DFT results

We ran LAK on Ta2NbN3 in P-6m2 and found that its electronic DOS in a window of about ±0.4 eV centered on the Fermi energy is 0.260 states/eV per atom.

We ran DFT-PBE on TaCrC2 in P4/mmm and found that its frequency of the lowest Γ-point optical mode (negative values denote imaginary frequencies) is 164.4 cm⁻¹.

We ran PET-OMAD-S (machine-learned potential) on Ge3Si7 in Cm (+2.4% uniaxial strain along [100]) and found that its cell volume per atom is 21.0 Å³ per atom.

We ran DFT-PBE on CoAuIn4 in R-3m (biaxial ε_∥ = +1.2%, (10-10) plane) and found that its cell volume per atom is 22.6 Å³ per atom.